At the GGA-PBEsol level, rocksalt-structured ZnS with substitutional Mg at a cation fraction of 33.3% (stress-free, one quasi-random Zn32Mg16S48 cell) (remark: the same calculation in HSE06 missed its lab check) shows a computed bandgap (counting any defect levels) of 0.62 eV. At the HSE06 on r²SCAN+rVV10 geometries level, monoclinic (P21/c) Hf0.5Zr0.5O2 with Al on 3.12% and Sc on 3.12% of cation sites and compensating vacancies on 1.56% of O sites (stress-free, one quasi-random Hf15Zr15AlScO63 cell) (remark: not checked against measurements) shows a computed bandgap (counting any defect levels) of 5.33 eV. According to HSE06 on r²SCAN+rVV10 geometries, wurtzite Zn0.67Mg0.33O doped with Ce (2.08% of cation sites), charge-compensated by cation vacancies (2.08% of cation sites) (stress-free, one quasi-random Zn30Mg16CeO48 cell, lowest unconstrained path found for polarization reversal in 48 formula units) has a computed bandgap (at the transition state) of 2.88 eV. According to HSE06 on r²SCAN+rVV10 geometries, wurtzite AlN with O on 6.25% of the anion sites and compensating vacancies on 2.08% of the cation sites ((0001) film at -1% biaxial strain, Al47N45O3 cell, uniform polarization reversal through the layered hexagonal structure) has a computed bandgap (at the transition state) of 5.05 eV. According to HSE06 on r²SCAN+rVV10 geometries, perovskite SrHfO3 with 4 Sn for Hf in 8 formula units (one quasi-random cell, stress-free, space group P-1) (remark: not checked against measurements) has a computed bandgap of 5.02 eV. According to HSE06 on r²SCAN+rVV10 geometries, a (110) superlattice composed of the perovskites SrTiO3 and SrSnO3 (1 and 1 cation planes in turn, stress-free, space group P21) (remark: not checked against measurements) has a computed bandgap of 4.77 eV. At the HSE06 on r²SCAN+rVV10 geometries level, o-ZrO2 (Pca2₁, polar) ((101) film at -3% biaxial strain, uniform polarization reversal with the polar and spacer layers swapping roles) shows a computed bandgap (at the transition state) of 5.75 eV. At the DFT-LDA level, polar orthorhombic HfO2 (space group Pca2_1) with 6.25% of the cations replaced by Y and 6.25% by Nb (clamped to the polar phase's (001) plane at +2% biaxial strain, in its own lowest orientation, one quasi-random Hf28Y2Nb2O64 cell) (remark: not checked against measurements) shows a computed bandgap (counting any defect levels) of 3.15 eV.